Computed values

| crystal | space group | case | theory | remark | surface energy γ [J m⁻²] |
|---|---|---|---|---|---|
| cubic MgZrNi4 (100) | F-43m | NM calculation | r2SCAN meta-GGA | - | 2.13 |
| BaTa2Se4 | Pbcm | (010) surface | r2SCAN meta-GGA | may be polar | 0.89 |